| crystal | symmetry | system | functional | result |
|---|---|---|---|---|
| Re3S4Br(001) slab | No. 14 | outermost layer Br, subsurface S, ReS2 and 2 Re | r2SCAN | out-of-plane displacement of outer bromine atoms (positive away from the slab centre) -0.20 Å |
| Y2Ni3PdGa4(112) slab | No. 115 | outermost layer NiGa, subsurface Y2NiPdGa2 | r2SCAN | out-of-plane displacement of outer gallium atoms (positive away from the slab centre) 0.02 Å; out-of-plane displacement of outer nickel atoms (positive away from the slab centre) -0.33 Å |
| TiNbN2(100) slab | No. 123 | outermost layer half a layer of NbN, subsurface TiN | r2SCAN | out-of-plane displacement of outer niobium atoms (positive away from the slab centre) -0.29 Å; out-of-plane displacement of outer nitrogen atoms (positive away from the slab centre) -0.09 Å |
| hexagonal Laves phase WBe2(10-10) slab | - | outermost layer half a layer of Be, subsurface 2 Be and W2Be | r2SCAN | out-of-plane displacement of outer beryllium atoms (positive away from the slab centre) -0.16 Å |
| Hf3CN2(001) slab | No. 71 | outermost layer HfN, subsurface HfC | r2SCAN | out-of-plane displacement of outer hafnium atoms (positive away from the slab centre) -0.07 Å; out-of-plane displacement of outer nitrogen atoms (positive away from the slab centre) -0.12 Å |
| barium metaantimonate(0001) slab | No. 162 | outermost layer half a layer of Ba, subsurface 3 O | r2SCAN | out-of-plane displacement of outer barium atoms (positive away from the slab centre) -0.46 Å |
| NiAs-type ScTe | P63/mmc | (10-11) surface, ending in half a plane of Sc over Te | r2SCAN+rVV10 | out-of-plane displacement of outer scandium atoms (positive away from the slab centre) -0.56 Å |
| Zn2P2S6 | C2/m | (010) surface, ending in ZnS2 over P2S2 | r2SCAN+rVV10 | out-of-plane displacement of outer sulfur atoms (positive away from the slab centre) 0.06 Å; out-of-plane displacement of outer zinc atoms (positive away from the slab centre) -0.54 Å |